Simulation summary

| Compound | Case | Theory | Remark | Result |
|---|---|---|---|---|
| substitutional N at the O site in low-density amorphous InGaZnO4 (ρ = 4.75 g/cm³) | former O site (originally 2 × Ga at 1.84/2.02 Å, 1 × In at 2.25 Å, 1 × Zn at 2.35 Å) | HSE06 (relaxed in HSE06) | a learned potential made the glass; not checked against measurements, and a related check on crystals missed; one site in one model | reaction energy of filling the O vacancy (negative if favourable) (from ½N2, charge 0 when empty and -1 when filled, Fermi level at the conduction band minimum) -0.38 eV |
| polar dissociation of gaseous CF3CH2OCF2CHF2 under electron impact (negative ion: CHF2CF2O⁻, positive ion: rearranged CF3CH2⁺) | parent molecule: 1,1,2,2-tetrafluoroethyl 2,2,2-trifluoroethyl ether | r2SCAN-D4//ωB97X-D3(BJ) | not checked against measurements | thermochemical threshold energy at 0 K 8.41 eV |
| reaction 3 MoO2Cl2(g) → Mo(s) + 2 MoOCl3(g) + 2 O2(g) | - | optB88-vdW//rev-vdW-DF2 | this method missed its lab check, putting depositions too far uphill | electronic reaction energy 10.55 eV; reaction free energy with each gas at 1 bar (200 °C) 9.60 eV; reaction free energy with each gas at 1 bar (300 °C) 9.41 eV; reaction free energy with each gas at 1 bar (400 °C) 9.22 eV |
| anatase titanium dioxide | Bi atom occupying a Ti lattice site (BiTi) | r2SCAN | - | distance from the Bi atom to its nearest neighbour, O (charge +1) 2.04 Å; displacement of the Bi atom from the lattice site (charge +1) 0.00 Å |
| gas-phase ion-pair formation e⁻ + AuMe(CO) → Au(CO)⁺ + CH3⁻ + e⁻ | - | CCSD(T)//ωB97X-D3(BJ) | not checked against measurements | thermochemical threshold energy at 0 K 10.97 eV |
| amorphous indium-gallium oxide (1:1 In:Ga) | O atom (of a hydroxyl; neighbours Ga at 1.93 Å (which has 5 O), In at 2.12 Å (5 O); H at 0.993 Å; 0.99 Å from the defect) at interstitial H (charge +1; as a hydroxyl; nearest metals Ga at 2.4 Å, In at 2.6 Å, In at 2.6 Å, In at 2.9 Å and In at 3.2 Å) | LAK with a full core hole on r2SCAN geometries | such values missed their lab check; a learned potential made the glass | shift of the onset of the O K-edge absorption (relative to the same atom without the defect) 1.93 eV; shift of the centroid of the O K-edge absorption (relative to the same atom without the defect) 1.09 eV |
| am-HfO2 with a surface OH concentration of 6.7 per nm² | N atom (in C8H25N4Zr; bonded to 2 C and Zr, and to Hf of the surface) of reacted Zr(NMe2)4 (turned into C8H25N4Zr (with H from the slab, on Hf and O)), 0.84 nm⁻² coverage | r2SCAN ΔSCF on r2SCAN+rVV10 geometries | its lab check passed, but had no case like this; one small patch, and a learned potential made the glass; other products may be lower | core-level N 1s binding energy (from the vacuum level of the adsorbate-free surface, calibrated to one measured line) 402.43 eV |
| gas-phase reaction [ZnFCl]2 → 2 ZnFCl | - | ωB97M-V//PBE0-D3(BJ) | not checked against measurements | dissociation enthalpy at 298 K 133.1 kJ/mol; Gibbs energy of reaction at 298 K and 1 bar 89 kJ/mol; Gibbs energy of reaction at 500 K and 1 bar 56 kJ/mol; Gibbs energy of reaction at 700 K and 1 bar 24 kJ/mol |